{"compound": "OH⁻-driven scission of the Hf–O bond of Hf(OH)3–OY(OH)2(H2O), a cluster model of doped or mixed HfO2, in aqueous solution", "system": "1 M etchant, +3 explicit H2O, hydrolytic cleavage", "method": "PBE0-D3(BJ)/SMD//B3LYP-D4", "remark": "this method missed its lab check; the change with temperature is unreliable; the metal has fewer neighbors than in many solids, so may react far more easily than its film; the metal may hold too few waters; ωB97M-V's barriers on metals are below measured ones; forms with a further bridge, which can be much lower, were left out", "log10 of the reaction rate per bond in 1/s from the Eyring equation at 80 °C with 1 M etchant": 4.7}
{"compound": "hafnium oxide (HfO2)", "space_group": "#29", "system": "H interstitial complexed with a Si dopant on a Hf site, charge 0, spin 1/2, about C1 symmetry, nucleus: O with 1 H at 1.00 Å and 3 Hf at 2.16 to 2.26 Å, 2.8 Å from the atom with the most spin", "method": "DD-PBE0 on HSE06 geometries", "remark": "this charge is never the stable one; the electron may be partly the host's own", "isotropic hyperfine interaction with the oxygen-17 nucleus [MHz]": -65.2, "¹⁷O anisotropic HFCC A_aniso (A∥ = A_iso + 2A_aniso) [MHz]": -15.7, "CQ(¹⁷O) [MHz]": -5.39, "local spin population from Voronoi analysis [electrons]": 0.086}
{"compound": "Sc_Rh in the outermost atomic layer of Rh(110)", "method": "rev-vdW-DF2", "Sc z-coordinate relative to the top atoms of the clean slab (positive towards vacuum) [angstrom]": 0.24, "Sc displacement from the ideal lattice site [angstrom]": 0.24, "distance between Sc and the closest Rh atom [angstrom]": 2.71, "net Bader charge of Sc [e]": 1.43, "maximum host-atom displacement [angstrom]": 0.03}
{"compound": "CdTe", "space_group": "F-43m", "system": "interstitial Ag at the Te core of the Frank partial of interstitial type, Burgers vector 1/3⟨111⟩, line along ⟨110⟩, fault plane (111), lowest core structure found, one defect per 18.5 Å of line", "method": "DFT-r2SCAN", "dNN(Ag), bulk, q = +1 [angstrom]": 2.89, "Löwdin charge of Ag in the bulk, charge state +1 [e]": 0.49}
{"compound": "O at the Σ13 (510)[001] symmetric tilt grain boundary in bcc W", "system": "interstitial, 3.91 solute atoms per nm²", "method": "PBEsol with spin–orbit coupling + Landauer transport", "remark": "the same calculation in r2SCAN missed its lab check on pure metals' clean boundaries; may not be converged", "ΔRA relative to the clean boundary [fΩ m²]": 0.749, "area-normalized resistance [fΩ m²]": 1.69, "mean probability of electron backscattering at the interface [%]": 57.9, "specific Landauer conductance (per unit area) [×10¹⁵ S/m²]": 0.3424}
{"compound": "ordered Ga0.25Al0.75P", "space_group": "#215", "system": "Ir dopant on an Al site, ordered phase of the alloy", "method": "DD-RSH-CAM", "q_max (stable charge states) [e]": 2}
{"compound": "initially bare α-quartz SiO2(0001), closed by siloxane bridges, after replacing 4.9 O per nm² by S", "system": "cell area 1.44 nm²", "method": "r²SCAN+rVV10", "average Bader charge before modification on lifted surface Si bonded to 2 added S [e]": 3.35, "Bader charge after modification (mean), lifted surface Si bonded to 2 added S [e]": 3.08, "average length of the intact Si–O back bonds before surface modification (lifted surface Si bonded to 2 added S) [angstrom]": 1.606, "average post-modification Si–O bond distance over the unbroken backbonds of lifted surface Si coordinated to 2 added S [angstrom]": 1.627}
{"compound": "Si–O bond cleavage in Si(OSiH3)3-OSiH3 (SiO2 cluster model) by OH⁻ and N(CH3)4⁺ in aqueous solution", "system": "associative route in 1 M pre-associated etchant with 3 extra explicit solvent waters", "method": "ωB97M-V/C-PCM//B3LYP-D4", "remark": "this method missed its lab check", "ΔG‡ at 25 °C (maximum rise in G from the reactants or any prior minimum) [kJ mol⁻¹]": 48.3, "per-bond log10 TST rate (rate in s⁻¹) for 1 M preassociated etchant at T = 25 °C": 4.3}